First-principles data

HSE predicts that a Ga atom occupying a Ni lattice site (Ga_Ni) (site 1 of 2) in alpha-nickel molybdate (1 in 4) (remark: doubtful: it includes the strain energy of another functional's geometry) has a ΔE_sub of 0.64 eV.
PET-OMat-S (machine-learned potential) predicts that a Sr atom occupying a U lattice site (Sr_U) in ReUB₃ (P6₃/mmc) (1 in 6) has a ΔE_sub of 3.53 eV.
rev-vdW-DF2 predicts that an Al atom occupying a Pt lattice site (Al_Pt) in 1T-platinum diselenide (1 in 9) has a ΔE_sub of -1.06 eV.
HSE predicts that a H atom occupying an O lattice site (H_O) (site 3 of 7) in Ti₂Al₂GeO₉ (C2/m) (1 in 18) has a ΔE_sub of 3.23 eV.